Compound & Space group & System & Functional & Distance from Hf to its nearest atom (at the core, charge 0) [Å] & Löwdin charge of Hf (at the core, charge 0) [e] & Distance of its best site from the core's centre (charge 0) [Å] & Excess Voronoi volume of its best site in the clean core (charge 0) [%] \\
\hline
elemental silicon & No. 227 & Si-site Hf impurity at the 30-degree Shockley partial dislocation, Burgers vector 1/6⟨112⟩, line along ⟨110⟩, glide plane (111), core structure: glide set, with its core atoms paired along the line, one defect per 15.4 Å of line & DFT (r2SCAN) & 2.55 & 0.49 & 1.3 & 1.1 \\